Simulation summary

Re2MoTe6 [C2/m] by rev-vdW-DF2 (remark: doubtful: two programs disagree under rev-vdW-DF2) → formation energy 0.03 eV per atom
Cu2CrGeSe4 [I-42m] by DFT-PBEsol → formation energy -0.17 eV per atom
ordered Ba0.5Ca1.5Pt3Cu [R3m] by MACE-MPA-0 (machine-learned potential) → formation energy -0.75 eV per atom
Pt2B [P6_3/mmc] by DFT-PBEsol → formation energy -0.20 eV per atom
Co4LiIn3 [P4/mmm] by DFT-r2SCAN → formation energy 0.23 eV per atom
V4Mn [I4/m] by RPA@r2SCAN → formation energy -0.13 eV per atom
CaLaAlS4 [P21/m] by MS2 (remark: doubtful: it includes the strain energy of another functional's geometry) → formation energy -1.90 eV per atom
ordered Cd0.6Hg0.4S0.6Te0.4 [I-4m2] by MS2 (remark: doubtful: it includes the strain energy of another functional's geometry) → formation energy -0.35 eV per atom
NiSeBr [C2/m] by r2SCAN+rVV10 → formation energy -0.45 eV per atom
Sr5Ag [P4/mmm] by DFT-HSE06 → formation energy -0.06 eV per atom
CuPdCo2O4 [P2/m] by DFT-PBEsol → formation energy -0.94 eV per atom
orthorhombic cesium lead bromide [Pnma] by DFT-PBEsol → formation energy -1.43 eV per atom